Relaxed structures from a DFT study of Fe on Si's site in SiC (P63mc)

They can include metastable forms and reference structures, such as a clean host or a free molecule. Learned potentials proposed many of the starting structures, and made any amorphous part.

A periodic cell (C48FeSi47, charge +2, net moment 2 μB), relaxed in DD-RSH-CAM with forces of up to 0.10 eV/Å left:
96
Lattice="0 0 10.0772 9.2335 5.3309 0 0 10.6619 0" pbc="T T T"
C 1.615 2.709 1.853
C 4.614 2.664 1.885
C 0.001 5.338 1.889
C 3.077 5.329 1.885
C 6.148 5.326 1.889
C 1.538 7.996 1.884
C 4.608 8 1.883
C 7.609 8.047 1.854
C 0.001 10.565 1.853
C 3.085 10.659 1.888
C 6.153 10.663 1.883
C 7.694 13.318 1.883
Si 4.609 4.437 2.527
Si 7.658 4.423 2.534
Si 1.534 4.484 2.54
Si 3.08 7.11 2.528
Si 6.12 7.085 2.534
Fe 9.225 7.105 2.51
Si 1.579 9.758 2.538
Si 4.626 9.766 2.523
Si 7.7 9.815 2.537
Si 3.112 12.412 2.541
Si 6.159 12.439 2.528
Si 9.232 12.449 2.523
C 1.539 4.448 4.419
C 4.615 4.441 4.417
C 0.002 7.109 4.413
C 3.078 7.107 4.415
C 6.147 7.106 4.415
C 1.545 9.769 4.417
C 4.619 9.774 4.413
C 7.693 9.78 4.417
C 3.083 12.436 4.418
C 6.156 12.44 4.415
C 7.691 15.098 4.415
C 9.231 7.107 4.495
Si 1.575 2.686 5.044
Si 0 5.34 5.05
Si 3.083 5.336 5.044
Si 6.15 5.327 5.046
Si 1.542 7.989 5.045
Si 4.609 8 5.043
Si 7.654 8.019 5.044
Si 0.001 10.617 5.044
Si 6.15 10.668 5.044
Si 4.625 13.328 5.044
Si 7.696 13.319 5.043
Si 3.086 10.657 5.05
C 0.001 0.001 6.93
C 1.537 2.665 6.93
C 0.001 5.331 6.928
C 3.079 5.332 6.928
C 6.153 5.329 6.926
C 1.542 7.994 6.928
C 4.613 7.995 6.927
C 7.695 7.996 6.93
C 3.079 10.662 6.928
C 6.156 10.665 6.928
C 4.62 13.327 6.928
C 7.694 13.324 6.927
Si -0.001 3.562 7.548
Si 3.089 3.559 7.549
Si 7.687 6.214 7.546
Si 0.001 8.872 7.547
Si 6.144 8.891 7.548
Si 1.547 11.546 7.548
Si 1.541 6.22 7.558
Si 4.617 6.22 7.557
Si 3.079 8.885 7.558
Si 7.696 11.55 7.557
Si 4.619 11.551 7.558
Si 6.158 14.214 7.557
C 7.691 6.217 9.447
C 0.001 8.877 9.449
C 6.149 8.888 9.449
C 9.231 8.887 9.448
C 1.541 11.548 9.447
C 3.083 3.556 9.452
C 1.54 6.221 9.452
C 4.614 6.218 9.452
C 3.08 8.887 9.452
C 4.619 11.55 9.452
C 7.698 11.55 9.452
C 6.155 14.214 9.452
Si 1.533 2.663 10.022
Si 9.232 5.331 10.026
Si 7.693 7.995 10.027
Si 0.002 5.34 10.071
Si 3.074 5.334 10.073
Si 6.145 5.324 10.07
Si 1.545 7.997 10.071
Si 4.612 7.991 10.071
Si 3.087 10.659 10.07
Si 6.16 10.667 10.07
Si 4.618 13.322 10.073
Si 7.69 13.326 10.071

A periodic cell (C48FeSi47, charge +1, net moment 1 μB), relaxed in DD-RSH-CAM:
96
Lattice="0 0 10.0772 9.2335 5.3309 0 0 10.6619 0" pbc="T T T"
C 1.638 2.731 1.839
C 7.591 8.068 1.839
C 4.616 2.667 1.885
C -0.001 5.342 1.886
C 3.081 5.334 1.885
C 6.153 5.329 1.892
C 1.542 7.987 1.884
C 4.607 7.998 1.886
C 0.003 10.533 1.851
C 3.083 10.658 1.886
C 6.147 10.669 1.884
C 7.688 13.317 1.887
Si 4.612 4.441 2.524
Si 1.536 4.475 2.53
Si 3.08 7.107 2.524
Si 6.134 7.097 2.53
Fe 9.226 7.103 2.506
Si 1.569 9.754 2.532
Si 4.62 9.769 2.522
Si 7.694 9.81 2.53
Si 3.099 12.422 2.53
Si 6.154 12.439 2.524
Si 9.23 12.446 2.522
Si 7.67 15.086 2.533
C 1.54 4.445 4.415
C 4.613 4.439 4.415
C 3.077 7.105 4.413
C 6.15 7.104 4.417
C 1.544 9.766 4.417
C 4.618 9.769 4.414
C 7.693 9.777 4.415
C 3.082 12.436 4.415
C 6.154 12.436 4.413
C 9.231 12.441 4.414
C 7.687 15.097 4.419
C 9.232 7.102 4.535
Si 1.564 2.676 5.045
Si 0.001 5.336 5.04
Si 3.081 5.333 5.043
Si 6.149 5.326 5.045
Si 1.54 7.989 5.041
Si 4.611 7.995 5.042
Si 7.669 8.008 5.046
Si 0 10.627 5.046
Si 3.083 10.658 5.042
Si 6.152 10.663 5.041
Si 4.621 13.327 5.042
Si 7.691 13.32 5.043
C 1.541 2.665 6.933
C 0 5.335 6.923
C 3.078 5.333 6.928
C 6.154 5.329 6.929
C 1.54 7.996 6.927
C 4.618 7.995 6.927
C 7.693 7.996 6.934
C -0.001 10.659 6.933
C 3.081 10.659 6.925
C 6.156 10.662 6.926
C 4.617 13.326 6.927
C 7.693 13.327 6.928
Si 0.001 3.563 7.547
Si 3.086 3.559 7.551
Si 1.54 6.221 7.556
Si 4.616 6.22 7.559
Si 7.69 6.215 7.554
Si 0.001 8.876 7.554
Si 3.08 8.883 7.556
Si 6.15 8.89 7.553
Si 1.546 11.545 7.55
Si 4.62 11.55 7.556
Si 7.695 11.551 7.556
Si 6.155 14.213 7.559
C 0.002 3.559 9.442
C 3.087 3.56 9.445
C 6.15 8.888 9.445
C 1.544 11.55 9.447
C 9.232 14.21 9.449
C 6.156 3.554 9.455
C 1.54 6.221 9.451
C 4.618 6.221 9.455
C 7.693 6.219 9.451
C 3.078 8.885 9.451
C 4.618 11.55 9.451
C 7.694 11.55 9.451
Si 0.001 0.001 10.045
Si 1.539 2.667 10.035
Si 7.695 8 10.038
Si 0 5.337 10.07
Si 3.076 5.334 10.073
Si 6.152 5.328 10.076
Si 1.541 7.997 10.072
Si 4.614 7.996 10.074
Si 3.082 10.659 10.071
Si 6.156 10.664 10.072
Si 4.617 13.324 10.073
Si 7.691 13.325 10.075

A periodic cell (C48FeSi47), relaxed in DD-RSH-CAM:
96
Lattice="0 0 10.0772 9.2335 5.3309 0 0 10.6619 0" pbc="T T T"
Si 4.615 2.665 0
Si 0.001 5.33 -0.001
Si 3.076 5.329 0.001
Si 6.154 5.33 0
Si 1.54 7.998 0
Si 4.617 7.996 0
Si 6.159 10.662 -0.001
Si 7.696 13.329 0.001
C 1.537 2.665 1.885
C 0 5.336 1.889
C 3.074 5.327 1.889
C 6.15 5.327 1.891
C 1.541 8 1.889
C 4.615 7.994 1.889
C 7.686 7.999 1.884
C 3.083 10.659 1.887
C 6.158 10.662 1.888
C 4.612 13.323 1.889
C 7.694 13.328 1.889
C 9.231 15.987 1.883
Si 1.53 4.442 2.525
Si 4.61 4.438 2.521
Si 7.689 4.445 2.525
Si -0.001 7.113 2.519
Si 3.077 7.106 2.52
Si 6.154 7.1 2.524
Fe 9.228 7.106 2.502
Si 1.543 9.779 2.523
Si 4.62 9.77 2.517
Si 7.7 9.776 2.523
Si 3.073 12.431 2.524
Si 6.155 12.439 2.52
C 1.539 4.445 4.416
C 4.616 4.441 4.416
C 0 7.107 4.414
C 3.076 7.106 4.414
C 6.149 7.107 4.417
C 9.231 7.108 4.41
C 1.541 9.77 4.415
C 4.616 9.772 4.412
C 7.691 9.776 4.415
C 3.081 12.438 4.415
C 6.156 12.438 4.413
C 7.693 15.1 4.417
Si 0.001 0.001 5.028
Si 1.538 2.664 5.027
Si -0.001 5.331 5.038
Si 3.079 5.331 5.038
Si 6.156 5.33 5.039
Si 1.54 7.996 5.038
Si 4.614 7.996 5.038
Si 7.694 7.996 5.029
Si 3.079 10.662 5.038
Si 6.154 10.662 5.037
Si 4.619 13.326 5.038
Si 7.695 13.325 5.038
C 0 0 6.921
C 1.539 2.666 6.921
C 0.001 5.331 6.926
C 3.077 5.329 6.927
C 6.153 5.33 6.926
C 1.54 7.996 6.927
C 4.615 7.996 6.926
C 7.691 7.997 6.923
C 3.081 10.663 6.925
C 6.157 10.661 6.926
C 4.619 13.327 6.927
C 7.697 13.326 6.927
Si 1.54 0.888 7.55
Si -0.001 3.552 7.551
Si 3.079 3.552 7.557
Si 1.54 6.22 7.558
Si 4.616 6.219 7.559
Si 7.694 6.219 7.551
Si 0.002 8.887 7.556
Si 3.079 8.886 7.558
Si 6.155 8.885 7.557
Si 4.62 11.55 7.559
Si 7.697 11.55 7.559
Si 6.159 14.215 7.559
C 0.001 3.555 9.446
C 7.693 6.219 9.446
C 1.541 11.55 9.445
C 3.078 3.553 9.452
C 1.54 6.22 9.454
C 4.616 6.22 9.454
C 0.002 8.886 9.452
C 3.079 8.886 9.453
C 6.157 8.885 9.453
C 4.62 11.55 9.454
C 7.698 11.552 9.454
C 6.157 14.215 9.454
Si 0 0.007 10.068
Si 1.533 2.661 10.07
Si 7.699 7.994 10.069
Si 3.078 10.663 10.075

A periodic cell (C48FeSi47, charge -1, net moment 5 μB), relaxed in DD-RSH-CAM:
96
Lattice="0 0 10.0772 9.2335 5.3309 0 0 10.6619 0" pbc="T T T"
Si 1.554 2.675 0.003
Si 4.621 2.671 0.002
Si 3.084 5.33 0.001
Si 6.161 5.335 0.002
Si 1.536 7.989 0.002
Si 4.614 8.001 0.001
Si 7.677 8.007 0.001
Si 0 10.643 0.003
Si 3.073 10.664 0.001
Si 6.149 10.663 0.001
Si 9.232 10.656 0.003
Si 7.698 13.323 0.001
C 1.642 2.725 1.847
C 7.588 8.056 1.846
C 9.232 15.871 1.847
C 3.092 5.345 1.888
C 6.16 5.334 1.889
C 1.545 7.974 1.889
C 4.593 8.001 1.888
C 3.072 10.664 1.888
C 6.138 10.679 1.888
C 9.231 10.656 1.89
C 4.636 13.332 1.889
C 7.688 13.305 1.888
Si 3.084 1.792 2.509
Si 1.554 4.441 2.51
Si 4.621 4.445 2.514
Si 3.076 7.106 2.516
Si 6.145 7.123 2.509
Fe 9.231 7.107 2.521
Si 1.528 9.757 2.508
Si 4.608 9.776 2.514
Si 7.673 9.772 2.508
Si 6.154 12.438 2.516
Si 9.231 12.43 2.514
Si 7.702 15.088 2.509
C 3.077 1.779 4.412
C 1.539 4.438 4.413
C 4.616 4.442 4.412
C -0.001 7.106 4.412
C 3.076 7.105 4.412
C 6.154 7.11 4.412
C 1.537 9.77 4.411
C 4.615 9.774 4.412
C 7.69 9.773 4.412
C 6.155 12.44 4.412
C 7.698 15.104 4.412
C 9.232 7.106 4.54
Si 4.616 2.664 5.034
Si 0 5.326 5.031
Si 3.075 5.328 5.033
Si 6.159 5.332 5.03
Si 1.54 7.996 5.034
Si 4.616 7.996 5.032
Si 3.074 10.664 5.031
Si 6.155 10.663 5.032
Si 7.695 13.329 5.032
Si 0.003 0.006 5.055
Si 1.533 2.659 5.055
Si 7.7 7.994 5.052
C 1.551 2.672 6.947
C 3.08 5.332 6.922
C 6.158 5.333 6.922
C 1.541 7.99 6.922
C 4.613 7.996 6.92
C 7.68 8.005 6.944
C 0 10.647 6.947
C 3.077 10.661 6.923
C 6.153 10.666 6.921
C 9.232 10.659 6.923
C 4.623 13.328 6.923
C 7.695 13.324 6.921
Si 1.539 0.888 7.565
Si -0.001 3.551 7.565
Si 3.088 3.558 7.559
Si 1.54 6.215 7.556
Si 4.619 6.221 7.556
Si 7.698 6.222 7.565
Si 0.003 8.873 7.559
Si 3.076 8.885 7.556
Si 6.146 8.892 7.558
Si 7.695 11.549 7.556
Si 4.616 11.552 7.556
Si 6.161 14.218 7.556
C 3.096 3.563 9.439
C 0.003 8.866 9.439
C 6.139 8.896 9.438
C 1.54 0.889 9.456
C 0.001 3.554 9.456
C 1.542 6.214 9.451
C 4.62 6.224 9.451
C 7.697 6.221 9.457
C 3.074 8.884 9.451
C 7.693 11.547 9.451
C 4.615 11.556 9.451
C 6.163 14.217 9.451

A periodic cell (C48FeSi47, charge -2, net moment 4 μB), relaxed in DD-RSH-CAM with forces of up to 0.15 eV/Å left:
96
Lattice="0 0 10.0772 9.2335 5.3309 0 0 10.6619 0" pbc="T T T"
Si 1.56 2.675 0.012
Si 4.621 2.672 0.004
Si 0.001 5.32 0.006
Si 3.087 5.329 0.005
Si 6.165 5.336 0.005
Si 1.534 7.99 0.005
Si 4.614 8.005 0.007
Si 7.682 8.005 0.021
Si 0.002 10.641 0.015
Si 3.069 10.666 0.006
Si 6.148 10.66 0.006
Si 7.701 13.32 0.006
C 1.686 2.743 1.825
C 7.549 8.081 1.836
C 0.007 10.495 1.827
C -0.001 5.326 1.89
C 6.159 5.333 1.89
C 3.093 5.351 1.891
C 1.549 7.966 1.891
C 4.587 8 1.893
C 3.075 10.662 1.89
C 6.135 10.685 1.892
C 4.646 13.33 1.89
C 7.685 13.303 1.892
Fe 0.003 1.777 2.524
Si 3.077 1.799 2.502
Si 1.556 4.423 2.501
Si 4.621 4.444 2.509
Si 3.074 7.106 2.512
Si 6.156 7.131 2.502
Si 1.518 9.759 2.502
Si 4.607 9.776 2.511
Si 7.671 9.762 2.503
Si 6.155 12.438 2.512
Si 9.231 12.43 2.51
Si 7.719 15.098 2.501
C 3.076 1.78 4.412
C 1.54 4.441 4.411
C 4.615 4.442 4.41
C 3.075 7.109 4.41
C 6.15 7.111 4.412
C 1.532 9.772 4.412
C 4.614 9.773 4.412
C 7.689 9.772 4.413
C 6.154 12.437 4.41
C 9.231 12.438 4.411
C 7.694 15.1 4.41
C 9.225 7.109 4.599
Si 1.516 2.656 5.049
Si 4.614 2.664 5.03
Si 3.075 5.331 5.03
Si 6.16 5.335 5.025
Si 1.538 8 5.029
Si 4.617 7.994 5.032
Si 3.07 10.665 5.024
Si 6.158 10.66 5.031
Si 9.232 10.655 5.025
Si 7.692 13.329 5.031
Si 9.227 5.352 5.051
Si 7.706 7.986 5.056
C 1.56 2.677 6.949
C 0.001 5.328 6.921
C 3.082 5.335 6.92
C 6.157 5.331 6.922
C 1.539 7.99 6.919
C 4.611 8 6.923
C 0 10.638 6.95
C 3.075 10.663 6.921
C 6.15 10.664 6.922
C 4.622 13.328 6.919
C 7.693 13.32 6.921
C 7.674 8.008 6.953
Si 1.535 0.891 7.565
Si 0.002 3.548 7.567
Si 3.091 3.561 7.561
Si 1.541 6.216 7.556
Si 4.621 6.223 7.556
Si 7.7 6.221 7.566
Si 0 8.871 7.562
Si 3.073 8.887 7.556
Si 6.146 8.891 7.565
Si 7.694 11.544 7.556
Si 4.614 11.553 7.556
Si 6.16 14.216 7.555
C 3.103 3.568 9.432
C 0.001 8.859 9.433
C 6.138 8.896 9.438
C 0.003 3.554 9.456
C 1.544 6.214 9.451
C 4.622 6.227 9.451
C 7.696 6.219 9.456
C 3.073 8.885 9.451
C 1.542 11.55 9.452
C 7.693 11.544 9.451
C 4.615 11.556 9.451
C 6.165 14.215 9.451

A periodic cell (C48FeSi47, charge -4, net moment 2 μB), relaxed in DD-RSH-CAM with forces of up to 0.12 eV/Å left:
96
Lattice="0 0 10.0772 9.2335 5.3309 0 0 10.6619 0" pbc="T T T"
Si 1.555 2.675 0.023
Si 0.005 5.32 0.004
Si 3.088 5.339 0.007
Si 6.175 5.34 0.004
Si 1.541 7.988 0.005
Si 4.614 8.005 0.01
Si 7.685 8.001 0.014
Si 0 10.649 0.014
Si 3.073 10.669 0.003
Si 6.149 10.666 0.006
Si 4.631 13.331 0.006
Si 7.701 13.322 0.01
C 1.69 2.751 1.836
C 7.551 8.068 1.826
C 9.225 15.833 1.825
C 0.001 5.326 1.892
C 6.158 5.332 1.891
C 3.096 5.357 1.891
C 1.545 7.973 1.893
C 4.588 8.002 1.893
C 3.075 10.664 1.891
C 6.139 10.678 1.893
C 4.65 13.329 1.891
C 7.685 13.3 1.893
Fe 0.003 1.778 2.519
Si 3.077 1.804 2.504
Si 1.563 4.427 2.501
Si 4.615 4.443 2.515
Si 3.075 7.11 2.506
Si 6.149 7.132 2.502
Si 7.67 9.75 2.503
Si 1.506 9.766 2.503
Si 4.609 9.768 2.51
Si 6.157 12.434 2.506
Si 9.225 12.435 2.513
Si 7.714 15.087 2.499
C 3.075 1.779 4.413
C 1.538 4.44 4.412
C 4.612 4.441 4.413
C 3.071 7.107 4.409
C 6.149 7.109 4.412
C 1.529 9.769 4.41
C 4.606 9.772 4.412
C 7.684 9.768 4.409
C 6.15 12.435 4.409
C 9.226 12.431 4.412
C 7.691 15.099 4.41
C 0 1.779 4.593
Si 4.612 2.663 5.035
Si 3.073 5.329 5.035
Si 6.16 5.334 5.03
Si 1.533 7.997 5.032
Si 4.614 7.994 5.034
Si 3.066 10.666 5.029
Si 6.152 10.658 5.032
Si 9.23 10.65 5.03
Si 7.691 13.328 5.034
Si 1.522 2.657 5.057
Si 9.232 5.351 5.053
Si 7.71 7.986 5.054
C 3.081 5.334 6.924
C 6.155 5.33 6.92
C 1.537 7.988 6.919
C 4.604 7.996 6.924
C 7.67 8.008 6.949
C 3.073 10.663 6.92
C 6.147 10.664 6.92
C 9.232 10.656 6.921
C 4.622 13.329 6.923
C 7.689 13.316 6.924
C 9.232 15.966 6.949
C 1.56 2.677 6.952
Si 1.535 0.89 7.562
Si 0 3.548 7.562
Si 3.094 3.562 7.564
Si 6.161 3.558 7.556
Si 1.54 6.214 7.553
Si 4.624 6.221 7.557
Si 7.7 6.222 7.558
Si 0.001 8.87 7.559
Si 3.07 8.889 7.554
Si 6.143 8.892 7.56
Si 7.695 11.541 7.554
Si 4.613 11.553 7.552
C 3.109 3.57 9.44
C 1.546 6.216 9.448
C 7.702 6.223 9.444
C 0.008 8.861 9.432
C 3.077 8.89 9.449
C 6.14 8.901 9.433
C 4.618 11.557 9.448
C 0.006 3.557 9.451
C 4.631 6.227 9.453
C 7.7 11.545 9.451
C 1.547 11.553 9.452
C 6.171 14.222 9.451

A periodic cell (C48FeSi47, charge -3, net moment 3 μB), relaxed in DD-RSH-CAM:
96
Lattice="0 0 10.0772 9.2335 5.3309 0 0 10.6619 0" pbc="T T T"
Si 1.558 2.676 0.014
Si 4.624 2.675 0.003
Si 0.003 5.321 0.003
Si 3.09 5.332 0.003
Si 6.17 5.339 0.003
Si 1.536 7.99 0.002
Si 4.616 8.006 0.003
Si 7.677 8.008 0.007
Si 0.002 10.64 0.007
Si 3.07 10.669 0.002
Si 6.149 10.662 0.003
Si 7.704 13.322 0.003
C 1.683 2.748 1.834
C 7.547 8.073 1.823
C 9.227 15.827 1.822
C 6.156 5.331 1.891
C 3.093 5.353 1.892
C 1.546 7.97 1.891
C 4.586 8 1.892
C 3.073 10.663 1.889
C 6.136 10.681 1.892
C 9.232 10.656 1.889
C 4.645 13.329 1.892
C 7.683 13.299 1.891
Si 3.075 1.799 2.507
Si 1.556 4.428 2.507
Si 4.619 4.444 2.515
Si 3.074 7.108 2.517
Si 6.154 7.13 2.506
Fe 9.229 7.105 2.528
Si 1.511 9.765 2.504
Si 4.606 9.775 2.515
Si 7.674 9.753 2.504
Si 6.154 12.436 2.518
Si 9.23 12.43 2.515
Si 7.713 15.092 2.506
C 3.08 1.781 4.413
C 1.543 4.442 4.414
C 4.618 4.443 4.413
C 3.077 7.108 4.412
C 6.153 7.112 4.412
C 1.534 9.769 4.41
C 4.611 9.775 4.412
C 7.688 9.771 4.41
C 6.155 12.438 4.412
C 9.232 12.434 4.412
C 7.697 15.101 4.412
C 0.004 1.78 4.595
Si 4.616 2.665 5.038
Si -0.001 5.32 5.032
Si 3.077 5.33 5.038
Si 6.164 5.336 5.032
Si 1.538 7.998 5.035
Si 4.619 7.996 5.037
Si 3.068 10.667 5.032
Si 6.156 10.66 5.036
Si 7.695 13.329 5.037
Si 0.003 0.021 5.055
Si 1.526 2.657 5.06
Si 7.714 7.988 5.055
C 3.081 5.334 6.924
C 6.154 5.33 6.924
C 1.537 7.985 6.921
C 4.605 7.997 6.922
C 3.071 10.661 6.924
C 6.145 10.666 6.921
C 9.229 10.656 6.924
C 4.621 13.328 6.924
C 7.69 13.316 6.922
C 1.559 2.677 6.952
C 7.668 8.008 6.95
C 9.231 15.964 6.95
Si 1.532 0.891 7.558
Si 0 3.546 7.558
Si 3.091 3.561 7.558
Si 1.54 6.212 7.551
Si 4.622 6.223 7.551
Si 7.701 6.222 7.555
Si 0 8.868 7.554
Si 3.071 8.886 7.551
Si 6.141 8.893 7.554
Si 7.693 11.543 7.551
Si 4.612 11.554 7.551
Si 6.162 14.217 7.552
C 3.105 3.569 9.436
C 7.7 6.222 9.448
C 0.005 8.859 9.43
C 6.136 8.902 9.43
C 1.543 0.891 9.452
C 0.004 3.555 9.452
C 1.547 6.215 9.451
C 4.626 6.228 9.451
C 3.075 8.887 9.451
C 7.696 11.546 9.451
C 4.617 11.559 9.451
C 6.169 14.219 9.451

A periodic cell (C48FeSi47, net moment 2 μB), relaxed in DD-RSH-CAM:
96
Lattice="0 0 10.0772 9.2335 5.3309 0 0 10.6619 0" pbc="T T T"
Si 6.158 5.332 0
Si 1.543 7.995 0
Si 4.617 7.999 0.003
Si 6.157 10.668 0
Si 7.697 13.326 0.003
C 1.647 2.731 1.802
C 0.003 5.334 1.886
C 3.089 5.346 1.882
C 6.156 5.332 1.892
C 1.544 7.988 1.888
C 4.608 8.001 1.891
C 7.581 8.062 1.85
C 3.082 10.664 1.887
C 6.15 10.671 1.888
C 4.631 13.329 1.883
C 7.693 13.314 1.891
C 9.231 15.863 1.853
Si 3.082 1.789 2.499
Si 1.552 4.444 2.499
Si 4.615 4.441 2.515
Si 0.001 7.107 2.521
Si 3.08 7.108 2.521
Si 6.138 7.101 2.531
Si 1.559 9.761 2.532
Si 4.616 9.774 2.52
Si 7.694 9.797 2.531
Si 6.154 12.44 2.52
Si 7.678 15.09 2.532
Fe 0.057 1.81 2.55
C 3.068 1.775 4.402
C 1.534 4.434 4.402
C 4.611 4.438 4.41
C 3.072 7.106 4.412
C 6.14 7.104 4.42
C 1.534 9.769 4.421
C 4.612 9.771 4.414
C 7.688 9.769 4.42
C 6.149 12.432 4.412
C 9.23 12.434 4.415
C 7.682 15.091 4.421
C 9.188 7.08 4.552
Si 1.53 2.66 5.034
Si 4.61 2.661 5.03
Si 0 5.324 5.035
Si 3.072 5.327 5.03
Si 6.147 5.326 5.041
Si 1.535 7.992 5.039
Si 4.608 7.995 5.041
Si 3.075 10.663 5.035
Si 6.151 10.659 5.04
Si 7.689 13.317 5.039
Si 7.671 7.99 5.061
Si 9.217 15.974 5.06
C 1.541 2.665 6.927
C 0.001 5.33 6.922
C 3.079 5.335 6.916
C 6.155 5.329 6.927
C 1.538 7.994 6.927
C 4.612 7.998 6.928
C 7.68 8.002 6.949
C 3.076 10.662 6.923
C 6.152 10.663 6.928
C 4.619 13.326 6.916
C 7.693 13.322 6.927
C 9.231 15.974 6.948
Si 3.088 3.561 7.541
Si 0.001 3.556 7.553
Si 1.541 6.217 7.554
Si 4.618 6.221 7.555
Si 7.693 6.217 7.56
Si 0 8.872 7.564
Si 3.076 8.885 7.558
Si 6.147 8.891 7.562
Si 1.54 11.548 7.556
Si 7.695 11.547 7.557
Si 4.615 11.553 7.555
Si 6.157 14.213 7.556
C 1.548 0.893 9.447
C 0.009 3.558 9.445
C 3.102 3.568 9.417
C 1.544 6.22 9.451
C 4.624 6.226 9.451
C 7.699 6.221 9.456
C 0.004 8.877 9.455
C 3.08 8.887 9.453
C 6.151 8.893 9.454
C 4.619 11.554 9.451
C 7.698 11.551 9.452
C 6.165 14.218 9.452
Si 0.007 0.006 10.058
Si 1.569 2.682 10.052
Si 4.621 2.671 10.07
Si 0.003 5.331 10.073
Si 3.086 5.333 10.069
Si 7.702 8 10.056
Si 3.079 10.664 10.076

A periodic cell (C48FeSi47, net moment 4 μB), relaxed in DD-RSH-CAM with forces of up to 0.16 eV/Å left:
96
Lattice="0 0 10.0772 9.2335 5.3309 0 0 10.6619 0" pbc="T T T"
Si 1.553 2.673 -0.001
Si 4.62 2.668 -0.001
Si -0.001 5.33 -0.001
Si 3.083 5.332 -0.001
C 7.581 8.032 1.831
C 9.204 15.886 1.833
C 1.63 2.722 1.851
C 0.003 5.331 1.89
C 3.083 5.344 1.888
C 6.149 5.325 1.886
C 1.534 7.996 1.886
C 4.6 7.998 1.886
C 3.077 10.664 1.889
C 6.15 10.657 1.884
C 4.628 13.324 1.888
C 7.686 13.309 1.888
Fe 0.011 1.784 2.531
Si 3.086 1.787 2.518
Si 1.554 4.446 2.519
Si 4.615 4.44 2.519
Si 3.077 7.108 2.521
Si 6.13 7.095 2.524
Si 1.546 9.774 2.527
Si 4.614 9.768 2.518
Si 7.701 9.785 2.531
Si 6.155 12.435 2.521
Si 9.229 12.44 2.519
Si 7.677 15.085 2.521
C 3.079 1.779 4.415
C 1.541 4.443 4.416
C 4.613 4.441 4.412
C 7.694 4.441 4.415
C 0 7.109 4.413
C 3.076 7.108 4.411
C 6.154 7.108 4.416
C 1.539 9.776 4.415
C 4.618 9.772 4.411
C 7.695 9.772 4.418
C 6.155 12.439 4.411
C 0.002 1.781 4.527
Si 4.616 2.665 5.039
Si 0.005 5.331 5.038
Si 3.076 5.33 5.039
Si 6.153 5.328 5.035
Si 1.54 7.997 5.036
Si 4.614 7.997 5.037
Si 3.081 10.665 5.037
Si 6.155 10.664 5.036
Si 7.694 13.327 5.037
Si 1.54 2.666 5.057
Si 9.232 5.336 5.054
Si 7.696 7.994 5.055
C 1.55 2.671 6.946
C 0.002 5.33 6.926
C 3.08 5.331 6.926
C 6.152 5.329 6.921
C 1.541 7.995 6.923
C 4.614 7.997 6.923
C 7.685 8.001 6.941
C 0 10.654 6.941
C 3.081 10.663 6.925
C 6.156 10.662 6.923
C 4.621 13.328 6.926
C 7.696 13.324 6.923
Si 0.003 3.555 7.56
Si 3.087 3.557 7.561
Si 1.542 6.219 7.556
Si 4.617 6.221 7.554
Si 7.69 6.217 7.553
Si 0.002 8.878 7.552
Si 3.078 8.887 7.555
Si 6.149 8.888 7.554
Si 7.696 11.549 7.555
Si 1.545 11.551 7.561
Si 4.62 11.552 7.556
Si 6.16 14.214 7.555
C 3.092 3.561 9.444
C 4.62 6.222 9.45
C 7.693 6.215 9.443
C 0.002 8.871 9.437
C 6.145 8.89 9.441
C 1.541 0.889 9.455
C 0.004 3.556 9.454
C 1.542 6.218 9.454
C 3.077 8.884 9.451
C 7.694 11.549 9.451
C 4.617 11.552 9.454
C 6.162 14.215 9.451
Si 7.689 7.995 10.043
Si 9.23 15.983 10.049
Si 6.155 5.329 10.073
Si 1.537 7.996 10.073
Si 4.614 7.996 10.074
Si 3.076 10.661 10.076
Si 6.155 10.661 10.071
Si 7.697 13.325 10.075
